DFT results

* In5 N2 P3(100) surface in #44, 5.8 Å thick: PBE electron affinity 4.4 eV
* Pt1 S1 Se1 in #11, nanosheet, number of layers: 3: PBE electron affinity 4.6 eV
* Ge2STe in Cm, (010) surface, 8.0 Å film: LDA electron affinity 4.2 eV
* Mo1 S1 Se1 in #12, nanosheet, number of layers: 2: r2SCAN+D3(BJ) electron affinity 4.1 eV
* ordered Hf₀.₅Zr₀.₅O₂(110) surface in #88, 3.5 Å thick: HSE06@PBE electron affinity 1.6 eV
* sodium rhenium iodide (Na₂ReI₆) in #148, nanosheet, 1-layer slab: PBE electron affinity 5.0 eV
* rock-salt LiI(110) surface, 6.3 Å thick: LAK electron affinity 2.1 eV; vs expt.: LiI (Fm-3m): electron affinity 1.4 eV
* Ge2 Se1 Sn1 Te2(112̄0) surface in #156, 6.3 Å thick: LDA electron affinity 4.4 eV
* ordered PbS₀.₅Se₀.₅(112̄0) surface in #166, 8.6 Å thick: HSE06 electron affinity 3.2 eV
* Mg1 S1 Se1 Zn1(112̄0) surface in #156, 8.0 Å thick: HSE06@PBE electron affinity 3.2 eV
* karrooite (MgTi2O5) in Cmcm, (001) surface, 9.9 Å film: LDA electron affinity 4.1 eV
* B2 Ba2 Ca1 O6(100) surface in #12, 4.2 Å thick: AM05 electron affinity 0.4 eV
* Bi1 Sb1 Se1 Te2 in #12, nanosheet, number of layers: 2: PBE+D3(BJ) electron affinity 4.5 eV
* ordered Mg₀.₅Zn₀.₅Cl₂ in #12, nanosheet, number of layers: 2: PBE+D3(BJ) electron affinity 3.2 eV
* Al4BiAs2Sb in R3m, (11-20) surface, 4.3 Å film: PBE+D3 electron affinity 3.4 eV
* As1 N1, nanosheet: LDA electron affinity 3.4 eV
* lithium strontium antimonide (LiSrSb) in #62, (010)-oriented surface, 4.7 Å thick: PBEsol electron affinity 2.5 eV
* titanium oxide (TiO₂), (100) slab, approx. thickness 12 Å, Se instead of the outermost O: HSEsol electron affinity 5.0 eV
* CdI2-type MgCl₂, nanosheet, 1-layer slab: LDA electron affinity 3.0 eV
* indium aluminum antimonide (InAl₂Sb₃) in #44, (100)-oriented surface, 8.9 Å thick: r2SCAN+D3(BJ) electron affinity 3.9 eV
* magnesium titanium oxide (MgTiO₃), (0001) slab, with a thickness of about 9 Å: HSE03 electron affinity 1.9 eV
* β-Si₃N₄(0001) surface, 7.3 Å thick: vdW-DF-cx electron affinity 3.9 eV; vs expt.: Si3N4 (amorphous): electron affinity 2.1 eV
* ordered Mg₀.₅Zn₀.₅O(112̄0) surface in #156, 8.2 Å thick: HSE06+D3(BJ) electron affinity 3.2 eV
* KCdCl3 in Pnma, (010) surface, 8.1 Å film: HSE06 electron affinity 3.0 eV
* TiGe2O6 in C2, (001) surface, 11.6 Å film: RPBE electron affinity 4.6 eV
* strontium hafnium zirconium oxide (Sr₂HfZrO₆) in #14, (001)-oriented surface, 5.9 Å thick: HSE06@PBE electron affinity 1.5 eV
* As4 Ga1 In4 P1(112̄0) surface in #160, 4.2 Å thick: PBEsol electron affinity 3.7 eV
* GeSb2Te4, sheet: PBE0@PBE (remark: doubtful) electron affinity 4.5 eV
* Al1 F1 Hf1 N2(112̄0) surface in #187, 6.6 Å thick: PBE0@PBE electron affinity 3.5 eV
* In3 N1 P1 Sb1(112̄0) surface in #156, 4.0 Å thick: PBEsol electron affinity 3.8 eV
* BN in P-6m2, sheet, 1 layer: HSE06@PBE electron affinity 1.0 eV; vs expt.: BN (cubic, F-43m): electron affinity -0.3 eV
* tetragonal HfO₂(100) surface, 5.4 Å thick: PBEsol electron affinity 2.2 eV; vs expt.: HfO2 (phase not stated): electron affinity 2.7 eV